First-principles data

zirconium diffusion along the Σ5 (210)[001] symmetric tilt grain boundary in fcc aluminum
functional: RPBE
remark: the same calculation in r2SCAN missed its lab check
diffusion activation energy along [001], including any defect formation: 1.27 eV
diffusion activation energy along [12̄0], including any defect formation: 1.46 eV

S diffusion along the Rh Σ5(001) twist GB (fcc)
functional: PBEsol
remark: the same calculation in r2SCAN missed its lab check
diffusion activation energy along [310], including any defect formation: 1.16 eV
diffusion activation energy along [1̄30], including any defect formation: 1.14 eV
activation energy difference relative to bulk diffusion, along the easiest direction: -1.36 eV
activation enthalpy of s·δ·Dgb relative to volume diffusion, lowest-energy direction: -2.70 eV

H diffusion in bulk hcp Ti
functional: PBEsol
remark: the same calculation in r2SCAN missed its lab check
Q (formation + migration): 0.54 eV

Cu diffusion along the coincidence interface of Al(111) with N-terminated TiN(111), matched at 13:12 surface cells, rotated by 16.1°, TiN strained by -1.7% and -1.7%
functional: RPBE
remark: the same calculation in r2SCAN missed its lab check; an idealized interface; the clean interface may be only metastable
diffusion activation energy along [1̄01], including any defect formation: 1.05 eV
diffusion activation energy along [12̄1], including any defect formation: 1.05 eV
activation energy difference relative to bulk diffusion, along the easiest direction: -0.10 eV
activation enthalpy of s·δ·Dgb relative to volume diffusion, lowest-energy direction: -0.33 eV

Ir self-diffusion along the coincidence interface of Ir(111) with Ta-terminated WC-type TaN(0001), matched at 16:13 surface cells, rotated by 13.9°, TaN strained by 2.7% and 2.7%
functional: r2SCAN
remark: this method missed its lab check; an idealized interface
diffusion activation energy along [1̄01], including any defect formation: 3.00 eV
diffusion activation energy along [12̄1], including any defect formation: 3.00 eV
activation energy difference relative to bulk diffusion, along the easiest direction: -1.33 eV

cobalt diffusing through bulk copper
functional: RPBE
remark: the same calculation in r2SCAN missed its lab check
Q (formation + migration): 1.84 eV

S diffusion along the coincidence interface between Cu (111) and the Ta-terminated (0001) face of WC-type TaN, matched at 4:3 surface cells, rotated by 30°, TaN strained by -0.6% and -0.6%
functional: RPBE
remark: the same calculation in r2SCAN missed its lab check; an idealized interface; may depend on the cell's width
diffusion activation energy along [1̄01], including any defect formation: 0.66 eV
diffusion activation energy along [12̄1], including any defect formation: 0.66 eV
activation energy difference relative to bulk diffusion, along the easiest direction: -0.62 eV
activation enthalpy of s·δ·Dgb relative to volume diffusion, lowest-energy direction: -1.71 eV

Ge diffusion along the [11̄00] symmetric tilt boundary with a (112̄2) boundary plane in hcp Ru
functional: RPBE
remark: the same calculation in r2SCAN missed its lab check
diffusion activation energy along [11̄00], including any defect formation: 3.59 eV
diffusion activation energy along [112̄3̄], including any defect formation: 3.28 eV
activation energy difference relative to bulk diffusion, along the easiest direction: -0.88 eV
activation enthalpy of s·δ·Dgb relative to volume diffusion, lowest-energy direction: -1.22 eV

C diffusion along the Σ3 (110) twist grain boundary in bcc Mo
functional: RPBE
remark: the same calculation in r2SCAN missed its lab check
diffusion activation energy along [11̄2], including any defect formation: 1.79 eV
diffusion activation energy along [11̄1̄], including any defect formation: 1.94 eV
activation energy difference relative to bulk diffusion, along the easiest direction: 0.54 eV
activation enthalpy of s·δ·Dgb relative to volume diffusion, lowest-energy direction: -0.62 eV

B diffusion along the coincidence interface of Ru(0001) with β-Si3N4(0001), matched at 25:3 surface cells, rotated by 30°, Si3N4 strained by 2.6% and 2.6%
functional: RPBE
remark: the same calculation in r2SCAN missed its lab check; an idealized interface
diffusion activation energy along [21̄1̄0], including any defect formation: 1.82 eV
diffusion activation energy along [011̄0], including any defect formation: 1.82 eV
activation energy difference relative to bulk diffusion, along the easiest direction: 0.15 eV
activation enthalpy of s·δ·Dgb relative to volume diffusion, lowest-energy direction: -1.53 eV

Ta migration along the Ti-terminated Rh(111)/TiN(111) coincidence interface, matched at 16:13 surface cells, rotated by 13.9°, TiN strained by -0.4% and -0.4%
functional: PBEsol
remark: the same calculation in r2SCAN missed its lab check; an idealized interface; metastable, as the host can rebuild around the defect
diffusion activation energy along [1̄01], including any defect formation: 3.55 eV
diffusion activation energy along [12̄1], including any defect formation: 3.55 eV
activation energy difference relative to bulk diffusion, along the easiest direction: -0.51 eV
activation enthalpy of s·δ·Dgb relative to volume diffusion, lowest-energy direction: -0.39 eV

B diffusion along the coincidence interface of Ir(111) with Ti-terminated TiN(111), matched at 16:13 surface cells, rotated by 13.9°, TiN strained by 0.8% and 0.8%
functional: r2SCAN
remark: this method missed its lab check; an idealized interface
diffusion activation energy along [1̄01], including any defect formation: 2.33 eV
diffusion activation energy along [12̄1], including any defect formation: 2.33 eV
activation energy difference relative to bulk diffusion, along the easiest direction: -0.07 eV
activation enthalpy of s·δ·Dgb relative to volume diffusion, lowest-energy direction: -0.91 eV